Computed values

| crystal | space group | case | functional | remark | result |
|---|---|---|---|---|---|
| gaseous CoOI⁺ | - | rearranged, cation of: iodooxocobalt | ωB97M-V//ωB97X-D3(BJ) | - | 2S+1 (ground state) 4 |
| asymmetric 19.1° tilt grain boundary about [0001], (2 -3 1 0)/(1 -1 0 0) in hcp Ru | - | - | PBEsol | not checked against measurements | grain boundary energy per unit area 2.14 J/m2 |
| a vacancy of Al paired with O in place of N at the 180° domain wall on (21-30) in wurtzite AlN | - | an IDB* with a kink every 2½ cells, whose step moves those kinks, charge -2, defect at (0.333, 0.667, 0) and (-0.333, 0.333, 0) of the non-polar parent's cell, one defect per 82 Å² of wall | HSE06 on r2SCAN+rVV10 geometries | not checked against measurements | domain-wall motion barrier without the defect, for the same wall area 1.011 eV |
| bare cobalt(0001) | - | reaction EtOH → C2H5O* + H* (by C-H scission; EtOH = ethanol), 0.84 nm² cell | r2SCAN+rVV10 | - | C–H separation at the saddle point for the bond that breaks 1.58 Å; minimum possible magnitude of the transition state's imaginary frequency 956 cm^-1 |
| amorphous phase of In-Ga-Zn-O with 1:3:2 cation stoichiometry | - | Zn atom (bonded to 5 O; to 4 O without the defect; 2.76 Å from the defect) at interstitial H (charge -1; as a hydroxyl; nearest metals Zn at 2.4 Å, Zn at 2.5 Å, Ga at 2.5 Å, Zn at 2.8 Å and In at 3.1 Å) | r²SCAN | such values missed their lab check; a learned potential made the glass; metals trap two of the electrons, and in HSE06 such forms are almost never as stable as charge +1; includes a lasting rearrangement of the glass; the sign means little, as η is near 1 | zinc-67 quadrupolar coupling C_Q 20.1 MHz; electric-field-gradient (EFG) asymmetry η 0.92 |
| gas-phase dissociative electron attachment e⁻ + 1-C4F8 → C2F5 + C2F3⁻ | - | parent molecule: octafluoro-1-butene | B2GP-PLYP-D3(BJ)//ωB97X-D3(BJ) | not checked against measurements | thermochemical onset at 0 K 2.19 eV |
| Br atom elimination from NF2Br upon gas-phase electron capture to leave the NF2⁻ anion | - | - | ωB97M-V//ωB97X-D3(BJ) | not checked against measurements | thermochemical onset at 0 K -0.16 eV |
| gas-phase reaction Hf(NEt2)4 + HF → HfF(NEt2)3 + HNEt2 | - | - | transition-state theory on ωB97M(2)//PBE0-D3(BJ) | not checked against measurements; the reactants first form a complex; the barrier from the reactants' complex may be much higher | log10 k_eff (s⁻¹) per molecule at 100 Pa co-reactant pressure and 200 °C 6.0; log10 k_eff (s⁻¹) per molecule at 100 Pa co-reactant pressure and 300 °C 5.3; log10 k_eff (s⁻¹) per molecule at 100 Pa co-reactant pressure and 400 °C 4.8 |
| Br + La system (two neutral atoms in free space) | - | lowest electronic state found, the interaction energy over the bare nuclei's repulsion | scalar-relativistic r2SCAN | not checked against measurements; r2SCAN's free La atom has a configuration that isn't the lowest in CCSD(T) | Coulomb screening factor for atoms 1.1 Å apart 0.00622; Coulomb screening factor for atoms 1.2 Å apart 0.00466; Coulomb screening factor for atoms 1.3 Å apart 0.00347; Coulomb screening factor for atoms 1.4 Å apart 0.00253; Coulomb screening factor for atoms 1.5 Å apart 0.00182; Coulomb screening factor for atoms 1.6 Å apart 0.00127 |
| oxygen vacancy in amorphous Ga–Zn–O (Ga:Zn = 1:1) | - | 162-atom sample no. 5, Fermi level at the conduction band minimum, against ½O2 | HSE06 | a learned potential made the glass; not checked against measurements; a lower path may be missing | E_form,min + E_mig (long-range), charge +2 5.02 eV |
| gas-phase dissociation Mo(NtBu)Cl → MoCl + NtBu | - | - | B2GP-PLYP-D3(BJ)//ωB97X-D3(BJ) | not checked against measurements | dissociation energy at 0 K 4.94 eV |
| butanal adsorbed on amorphous SiO2 with 4.1 F per nm² | - | coverage 0.69 per nm², reacted: its O on 1 Si, 1 of its C on 1 O, inserted into a surface bond, and in the surface 1 Si-O bond opened | RPBE-D3//r2SCAN+rVV10 | not checked against measurements; one small patch, and a learned potential made the glass; the surface is metastable, as it has a lower form; other products may be lower | reaction energy for chemisorption from the gas, with reaction at the surface (negative = exothermic) -0.84 eV |
| zinc-blende GeSi | F-43m | Sn on Si's site, with the pure elements as reservoirs | r2SCAN with HSE06 band edges | not checked against measurements | defect formation energy with EF halfway between the VBM and CBM 0.39 eV; preferred defect charge q with the electron chemical potential at mid-gap 0.00 e |
| Ni3Sn4 | No. 12 | r2SCAN structure, axes b < c < a | r2SCAN + SOC + Boltzmann transport with a constant mean free path | the same calculation in r2SCAN missed its lab check; so anisotropic that a polycrystal's value can lie far from the mean | apparent carrier density 1/(e·abs(⟨RH⟩)) at 295 K 1.80 ×10²² cm⁻³; Hall mobility per nm of mean free path at 295 K 2.41 cm²/(V s) |
| gas-phase reaction YCl3(PH3)⁻ → YCl2(PH3) + Cl⁻ | - | - | ωB97M-V//ωB97X-D3(BJ) | not checked against measurements | dissociation energy at 0 K 3.06 eV |
| C | No. 227 | in tension along [111], other stresses relaxed | r²SCAN | - | initial modulus of elasticity 1235 GPa |
| electron-attachment-induced cleavage of vapor-phase C6F6 into neutral C6F5 and the atomic fluorine anion | - | parent molecule: hexafluorobenzene | PBE0-D3(BJ)//ωB97X-D3(BJ) | not checked against measurements | thermochemical onset at 0 K 1.94 eV |
| bare tungsten(110) | - | reaction Mo(C6H6)2 → C12H11Mo* + H* (by C-H scission) at a full inhibitor layer of butanethiol (bound by BuSH → C4H9* + S* + ½ H2; 2.7 per nm²), less one molecule per cell,, 1.48 nm² cell | optB88-vdW//r2SCAN+rVV10 | not checked against measurements; a higher saddle may lie on the way; a spectator ligand has slipped on or left its metal; an unconfirmed saddle; the inhibitors move aside, over an unknown barrier | Ea from the adsorbed state 0.70 eV |
| wurtzite AlN co-doped with Ca (4.17% of cation sites) and Si (4.17% of cation sites) | - | stress-free, one quasi-random Al44Ca2Si2N48 cell | r2SCAN+rVV10 | this method missed its lab check | k_t² 6.8 % |
| O vacancy occupied by two H in amorphous In-Ga-Zn oxide with In:Ga:Zn = 3:1:2 | - | mean over sites | DD-PBE0 | a learned potential made the glass; not checked against measurements; in r2SCAN it would probably ionise first at some sites | minimum one-step diffusion barrier for H hopping between metal neighbors in the 0 charge state 0.71 eV |
| (0001) face of beta-Si3N4 carrying 6.0 NH2 sites and 6.0 NH sites per nm² | - | band of the less bonded N-H stretch of hydrogen-bonded NH2 bonded to Si (one mode per cell) at the reacting site after the step N-H* + Hf(NMe2)4 → N-Hf(NMe2)3* + HNMe2, 1.5 nm² cell | PBEsol | not checked against measurements; the product may have lower forms | IIR per cell (E ⊥ surface) 24 km/mol |
| 4H-SiC | P63mc | B on Si's site next to interstitial F, 4H polytype, charge 0, on the Si site with 4 C at 1.89 to 1.90 Å, atom: F with 1 C at 1.49 Å and 1 B at 1.52 Å, part of the defect | r2SCAN ΔSCF | such values missed their lab check, which had only other elements | F 1s binding energy minus that of fluorine substituting for carbon in charge state +1 -0.42 eV; F 1s BE shift due to initial-state effects, relative to the F-on-C defect at q = +1 -0.29 eV; final-state component of the F 1s CLS (vs. F_C with q = +1) -0.13 eV |
| monoclinic HfO2 | - | substitutional In impurity at the Hf site neighboring a vacant O site, charge -1, on the O site with 3 Hf at 2.04 to 2.14 Å, atom: In with 4 O at 2.18 to 2.45 Å, part of the defect | r2SCAN ΔSCF | such values missed their lab check, which had only other elements | In 3d binding energy minus that of indium substituting for hafnium in charge state -1 -0.24 eV; In 3d BE shift due to initial-state effects, relative to the In-on-Hf defect at q = -1 0.17 eV; final-state component of the In 3d CLS (vs. In_Hf with q = -1) -0.41 eV |
| fluorine substituting for oxygen in amorphous indium gallium oxide with In:Ga = 3:1 | - | mean over sites | HISS | a learned potential made the glass; not checked against measurements; the sites that gave a value needn't be typical | incorporation energy of ½F2 into the O vacancy (initial charge 0, final charge +1, Fermi energy at the CBM, negative if exothermic) -4.75 eV |
| bare Al(111) | - | O atom (bonded to H and C, and to Al of the surface) of intact adsorbed acetic acid, coverage 0.91 per nm² | r2SCAN ΔSCF on r2SCAN+rVV10 geometries | not checked against measurements | XPS chemical shift of O 1s vs. O bonded to H and C in the free AcOH molecule, corrected by adding the adsorbate-free surface's work function -2.97 eV; initial-state part of the O 1s shift (relative to O bonded to H and C in gaseous AcOH, after adding the adsorbate-free surface's work function) 0.41 eV; final-state (screening) part of the O 1s shift (relative to O bonded to H and C in gaseous AcOH, after adding the adsorbate-free surface's work function) -3.38 eV |
| gaseous LuBr3 | - | name: lutetium tribromide | r2SCAN-D4//ωB97X-D3(BJ) | not checked against measurements | vertical ionisation energy (VIE) 9.94 eV; ionization energy (adiabatic) 9.83 eV; EA_vert 1.65 eV; adiabatic electron affinity EA_ad 1.70 eV; anion VDE 1.87 eV |
| dissociation of RuF(CO)2 into Ru(CO)2 and F in the gas phase | - | - | ωB97M-V//ωB97X-D3(BJ) | not checked against measurements | dissociation energy at 0 K 4.86 eV |
| clean (111) surface of rhodium | - | F atom (bonded to 3 Rh of the surface) of adsorbed atomic F, coverage 1.01 per nm² | PBEsol ΔSCF on r2SCAN+rVV10 geometries | its lab check passed, but had no case like this | binding energy of the F 1s photoemission line (zero at the Fermi level, calibrated using one measured line) 682.88 eV |
| dissociation of ZrBr2⁻ into ZrBr⁻ and Br in the gas phase | - | - | ωB97M-V//ωB97X-D3(BJ) | not checked against measurements; a ground state's spin is unsure | dissociation energy at 0 K 5.07 eV |
| bare Cu(111) | - | H2 adsorbed on a full inhibitor layer of pivalic acid (bound by tBuCOOH → C5H9O2* + ½ H2; 3.4 per nm²), 1.48 nm² cell | r2SCAN+rVV10 | - | minimum H(molecule)–Cu(surface) distance 1.90 Å; adsorption-induced strain of the molecule's most stretched H–H bond 4 %; Bader charge of the adsorbate 0.05 e |
| SiCl3I_ad → SiCl2I_ad + Cl_ad on IrSi (011) (Si-terminated, axes b < a < c) | - | - | optB88-vdW//rev-vdW-DF2 | the same calculation in rev-vdW-DF2 missed its lab check; further bonds break past the saddle | activation energy from the adsorbed reactant 0.61 eV; apparent activation energy relative to the gas-phase reactant -0.09 eV |
| amorphous SiBCN with 8% H (modelled as Si28B24N54C8H10) | - | reaction Si-C + HBr → Si-Br + H-C of one molecule with one Si-C bond, at one 1.96 Å bond picked as typical, with the attacked Si bonded to 3 N and 1 C, and the leaving C to 1 B and 3 Si at angles of 80°, 108° and 134° to the bond | r2SCAN+rVV10 | the glass is a bond-switching model; other bonds change too; this glass's gap and easiest reactions may be those of defects; the molecule splits at another bond first | ZPVE contribution to the reaction energy ΔEr (w.r.t. the gas-phase reactant and guest-free glass) 0.17 eV |